Co3FeGa4 (P4/mmm, No. 123) was studied in r²SCAN (remark: metallic, and in good metals electrons carry most of the heat), where its bulk over shear modulus equals 1.90, its longitudinal sound speed equals 5.54 km/s, its transverse sound speed equals 3.08 km/s, its mean sound speed equals 3.43 km/s, its Debye temperature equals 447 K and its minimum lattice thermal conductivity equals 1.2 W/(m K).
Within r2SCAN+rVV10, Cr2PdTe4 (Fd-3m, No. 227) is found to have an elastic constant (C11) of 78.2 GPa, an elastic constant (C12) of 63.2 GPa and an elastic constant (C44) of 18.8 GPa.
AgGaO4Si (I-4, No. 82) was studied in r²SCAN, where its field gradient Vzz (Si) equals 0.069 ×10²¹ V/m², its field gradient's asymmetry (Si) equals 0.00, its field gradient Vzz (O) equals 7.06 ×10²¹ V/m², its field gradient's asymmetry (O) equals 0.75, its quadrupole coupling size (O) equals 4.37 MHz and its highest NQR line (O) equals 1.20 MHz.
CeK4Pr3S8 (R-3m, No. 166) was studied in r2SCAN+rVV10, where its electron effective mass equals 0.66 m_e.
Br9Cs3KPu2 (P-1, No. 2) was studied in r2SCAN+U, where its band centre from the Fermi level (filled shells, Pu 5f) equals -1.42 eV, its electrons per atom (filled shells, Br 4p) equals 5.5 and its band centre from the Fermi level (filled shells, Br 4p) equals -4.38 eV.
O4PSn2 (C2, No. 5) was studied in r2SCAN+rVV10, where its unscreened plasma energy of free electrons equals 3.91 eV, its least unscreened plasma energy over polarisations equals 0.35 eV, its lowest plasmon equals 4.04 eV, its interband onset equals 5.12 eV, its width of clear window above plasmon equals 1.08 eV and its plasmonic quality −ε1/ε2 at 633 nm equals 0.16.
Within r²SCAN, AgBaS2ScSe (Cmcm, No. 63) is found to have a field gradient Vzz (S) of 3.73 ×10²¹ V/m², a field gradient's asymmetry (S) of 0.67, a quadrupole coupling size (S) of 6.26 MHz and a highest NQR line (S) of 3.36 MHz.
Within r²SCAN, Y2Pd2Ag3 (C2/m) is found to have a permittivity at 633 nm (ε1) of -3.0 and a permittivity at 633 nm (ε2) of 12.